Simulation summary

With r2SCAN+rVV10, we obtain for Zn₂Mg₃Te₅ in I4̄m2 a density of 4.47 g/cm^3, a formation energy with respect to competing phases of 13 meV per atom and a crystal binding energy relative to isolated atoms of 2.94 eV/atom.
With r2SCAN+rVV10, we obtain for Ni₃Gd₂Si in P6₃/mmc a density of 9.29 g/cm^3, a formation energy with respect to competing phases of 16 meV per atom, a crystal binding energy relative to isolated atoms of 5.24 eV/atom and an electronic density of states at the Fermi level N(EF) of 0.54 per eV per atom.
With r2SCAN+rVV10, we obtain for Sn₃HgSbP in P2₁/m a density of 7.26 g/cm^3, a formation energy with respect to competing phases of 83 meV per atom, a crystal binding energy relative to isolated atoms of 2.86 eV/atom and an electronic density of states at the Fermi level N(EF) of 0.30 per eV per atom.
With r²SCAN, we obtain for NiGdGe₃ in Cmmm a density of 7.97 g/cm^3, a formation energy with respect to competing phases of -6 meV per atom, a crystal binding energy relative to isolated atoms of 4.66 eV/atom and an electronic density of states at the Fermi level N(EF) of 0.24 per eV per atom.
With r2SCAN+rVV10, we obtain for InAsS₄ in I4̄ a density of 3.48 g/cm^3, a formation energy with respect to competing phases of 84 meV per atom and a crystal binding energy relative to isolated atoms of 3.31 eV/atom.
With r²SCAN, we obtain for Al₂SrO₄ in C2 a density of 3.54 g/cm^3, a formation energy with respect to competing phases of 14 meV per atom and a crystal binding energy relative to isolated atoms of 6.21 eV/atom.
Calculations on Pd in Fm3̄m (spin-paired calculation) with r2SCAN+rVV10 yield a density of 12.01 g/cm^3, a crystal binding energy relative to isolated atoms of 4.43 eV/atom and an electronic density of states at the Fermi level N(EF) of 2.274 per eV per atom. Experiment gives Pd (Fm-3m) a density of 12 g/cm³ (near STP). Experiment gives Pd (fcc, Fm-3m) a cohesive energy of 376 kJ/mol.
With r²SCAN, we obtain for Mg₆YPr in R3̄m a density of 3.11 g/cm^3, a formation energy with respect to competing phases of 2 meV per atom and an electronic density of states at the Fermi level N(EF) of 0.46 per eV per atom.
With r²SCAN, we obtain for In₁₅Ir₃₂B₃₂P in C2/m a density of 13.60 g/cm^3, a formation energy with respect to competing phases of 62 meV per atom, a crystal binding energy relative to isolated atoms of 6.01 eV/atom and an electronic density of states at the Fermi level N(EF) of 0.35 per eV per atom.
Calculations on Mo₄Gd₄O₁₁ in Pbam with r²SCAN yield a density of 8.02 g/cm^3, a formation energy with respect to competing phases of -43 meV per atom and a crystal binding energy relative to isolated atoms of 6.57 eV/atom.
Calculations on AlFeZr in Amm2 with r²SCAN yield a density of 5.96 g/cm^3, a formation energy with respect to competing phases of 9 meV per atom, a crystal binding energy relative to isolated atoms of 5.05 eV/atom and an electronic density of states at the Fermi level N(EF) of 0.64 per eV per atom.
Calculations on 1T-HfSe₂ with vdW-DF3-opt2 yield a density of 7.56 g/cm^3 and a formation energy with respect to competing phases of -158 meV per atom. When HfSe2 (P-3m1) is measured, the density is 7.46 g/cm³.